RuFe4B2Si (I4/mcm) was studied in GGA-PBE, where its total magnetic moment per atom equals 0.9 μB/atom. NdLa (R-3m) (+1.5% equibiaxial strain in (0001)) was studied in GGA-PBE, where its total magnetic moment per atom equals 2.1 μB/atom. AlCo2Ni (P21/m) (at the lattice parameters of IrCo2Ni) was studied in vdW-DF, where its total magnetic moment per atom equals 0.7 μB/atom. Within PBE+D4+U, Pr3ZnC (Pm-3m) is found to have a total magnetic moment per atom of 1.4 μB/atom. α-Cr2O3 (+2% equibiaxial strain in (10-10)) was studied in HSE, where its total magnetic moment per atom equals 0.0 μB/atom. Within LDA (VWN), MoSn2S6 (C2/m) is found to have a total magnetic moment per atom of 0.0 μB/atom. La4Mn3O12 (R-3) was studied in PBE+U, where its total magnetic moment per atom equals 0.5 μB/atom. Within r²SCAN, TaNbCo4 (R-3m) (AFM, alternating (11-20) planes) is found to have a total magnetic moment per atom of 0.0 μB/atom. Re2S3Te (P3m1) was studied in PBE+D3(BJ), where its total magnetic moment per atom equals 0.1 μB/atom. Within GGA-PBEsol, MoAg6 (Fm-3m) (-1.5% uniaxial strain along [111]) is found to have a total magnetic moment per atom of 0.6 μB/atom. FeZnPBr (Pm) was studied in GGA-PBEsol, where its total magnetic moment per atom equals 0.0 μB/atom. Within r²SCAN, Hg4InFeO7 (P63/mmc) is found to have a total magnetic moment per atom of 0.4 μB/atom. CuNiMnO4 (Cmcm) was studied in r²SCAN, where its total magnetic moment per atom equals 0.6 μB/atom. IrCo (R-3m) (uniaxial strain ∥ [0001]: -1.2%) was studied in GGA-PBEsol, where its total magnetic moment per atom equals 0.0 μB/atom. Within GGA-PBEsol, Co2CrSi (Fm-3m) is found to have a total magnetic moment per atom of 1.0 μB/atom. CdCl2-type CoCl2 (R-3m) (uniaxial strain ∥ [11-20]: -0.8%) was studied in B3LYP, where its total magnetic moment per atom equals 1.0 μB/atom. Within GGA-PBEsol, a freestanding sheet of V3Se4S2 is found to have a total magnetic moment per atom of 0.1 μB/atom. CoPd2Ni (P2/m) was studied in GGA-PBEsol, where its total magnetic moment per atom equals 0.8 μB/atom. Mn3Co3GaGe (P4mm) was studied in r²SCAN, where its total magnetic moment per atom equals 1.6 μB/atom. Within rev-vdW-DF2, NbCr4C5 (R-3m) is found to have a total magnetic moment per atom of 0.5 μB/atom. A sheet of CoClBr was studied in r²SCAN, where its total magnetic moment per atom equals 1.0 μB/atom. Within PBE+U, CsInVO4 (Imm2) is found to have a total magnetic moment per atom of 0.0 μB/atom. Within GGA-PBEsol, CoZn (P-6m2) (+2.25% biaxial strain in the (0001) plane) is found to have a total magnetic moment per atom of 0.6 μB/atom. CoZnO2 (Cm) (-2.25% equibiaxial strain in (001)) was studied in GGA-PBEsol, where its total magnetic moment per atom equals 0.0 μB/atom.